Calculated properties

Task: estimate the PET-OMAD-S (machine-learned potential) result for orthorhombic NbMoSe4 [Pmma] (remark: doubtful: it includes the strain energy of another functional's geometry).
Answer: energy relative to the Pmmn ordering -0.046 meV atom⁻¹

Q: What does AM05 give for orthorhombic Nb4MnRu [Amm2] (remark: doubtful: it includes the strain energy of another functional's geometry)?
A: The energy relative to the Pmmn ordering is 2.027 meV atom⁻¹.

Q: What does HSE06+D3(BJ) give for orthorhombic MoNbS4 [Amm2] (remark: doubtful: it includes the strain energy of another functional's geometry)?
A: The energy relative to the Pmmn ordering is 6.833 meV atom⁻¹.

Task: estimate the rev-vdW-DF2 result for orthorhombic TeSeO4 [Pmm2].
Answer: energy relative to the Pmmn ordering 5.052 meV atom⁻¹

Q: What does HSEsol give for orthorhombic RbKC2 [Pmm2] (remark: doubtful: it includes the strain energy of another functional's geometry)?
A: The energy relative to the Pmmn ordering is 32.52 meV atom⁻¹.